Simulation summary

Crystal & Space group & Functional & Magnetic moment [μB per atom] \\
\hline
tetragonal PdFeSrP & P4/nmm, tetragonal & r²SCAN & 0.00 \\
monoclinic SnFeF$_{4}$ & C2/c, monoclinic & r2SCAN+U & 0.00 \\